Computed values

MgAg₆Au (No. 123) | r2SCAN | 4d-projected electron count per Ag site in the occupied bands 9.9 | occupied Ag 4d band center relative to the Fermi level -4.96 eV | 5d-projected electron count per Au site in the occupied bands 9.8 | occupied Au 5d band center relative to the Fermi level -4.34 eV
Fe4O4(AsO4)3 (P-43m) | r²SCAN+U | 2p-projected electron count per O site in the occupied bands 4.9 | occupied O 2p band center relative to the valence band maximum -2.69 eV
CaTm₂S₄ (No. 62) | r2SCAN | 5d-projected electron count per Tm site in the occupied bands 1.8 | 3p-projected electron count per S site in the occupied bands 4.9 | occupied S 3p band center relative to the valence band maximum -1.98 eV
Ba₃Pt₂Zn₄ (No. 12) | r2SCAN | 5p-projected electron count per Ba site in the occupied bands 6.0 | occupied Ba 5p band center relative to the Fermi level -13.94 eV | 5d-projected electron count per Pt site in the occupied bands 9.5 | occupied Pt 5d band center relative to the Fermi level -2.90 eV | 3d-projected electron count per Zn site in the occupied bands 10 | occupied Zn 3d band center relative to the Fermi level -7.37 eV